rhombohedral Co6Pd3Se8 (cobalt palladium selenide) (R-3m, no. 166) by r²SCAN -> B0 59 GPa
KMnMoO4F (C2/c) by r²SCAN -> B0 46 GPa
Rh3CuAl4 (P4/mmm) by r²SCAN -> B0 192 GPa
tetragonal GaMo2O6 (gallium molybdenum oxide) (P4_2/mnm, no. 136) by r²SCAN -> B0 257 GPa